BrCs2N3 [I4/mmm, #139] by r2SCAN+rVV10 → magnetic moment 0.00 μ_B/atom
F6KV2 [P4/mmm, #123] by r2SCAN+U → magnetic moment 0.00 μ_B/atom
Pd2SiY [Pnma, #62] by DFT-PBE → magnetic moment 0.00 μ_B/atom
AsSbY [P-1, #2] by DFT-r2SCAN → magnetic moment 0.00 μ_B/atom
BaS3 [P-421m, #113] by DFT-PBE → magnetic moment 0.00 μ_B/atom
KCoO2 [I-42d] by DFT-PBE → magnetic moment 0.00 μ_B/atom
O2Pb [P42/nmc, #137] by DFT-PBE → magnetic moment 0.00 μ_B/atom
S3SeSr4 [Pm-3m, #221] by DFT-HSE06 → magnetic moment 0.00 μ_B/atom
AsMnRaSb [P4/nmm, #129] by DFT-r2SCAN → magnetic moment 0.00 μ_B/atom
AsBe3P [I212121, #24] by DFT-r2SCAN → magnetic moment 0.00 μ_B/atom
K2PdTe2 [Immm, #71] by DFT-PBEsol → magnetic moment 0.00 μ_B/atom
Li2MoO4 [C2/c, #15] by DFT-r2SCAN → magnetic moment 0.00 μ_B/atom
AlGe2La2 [Cmcm, #63] by DFT-r2SCAN (remark: the magnetic order is undecided) → magnetic moment 0.12 μ_B/atom
AsAt3Cd2Hg [Pmm2, #25] by r2SCAN+rVV10 → magnetic moment 0.00 μ_B/atom
BaVO3 [P63/mmc] by DFT-PBE → magnetic moment 0.04 μ_B/atom
Hf2O6Si [I-42m, #121] by PBE0 → magnetic moment 0.00 μ_B/atom